First-principles data

With HISS + one-dimensional multiphonon theory with HSE06 coupling, we obtain for vanadium (V, which isn't a vacancy) on Ga's site in InGaZnO4 (space group P2/m) (with its cations ordered, net spin 0 μB at charge +2 and 1 μB at charge +1) (remark: depends on where the coupling is taken; such values missed their lab check badly, and real capture can be far faster) a direct nonradiative multiphonon hole capture cross section at room temperature, initial charge state +1 of 5.4e-21 cm².